DFT results

## Mg4Rb2KCsSb4 [I4mm]
HSE06 results
remark: doubtful: it includes the strain energy of another functional's geometry
enthalpy of mixing ΔH_mix from the P4mm end members CsRbMg2Sb2 and KRbMg2Sb2: 1.636 meV atom⁻¹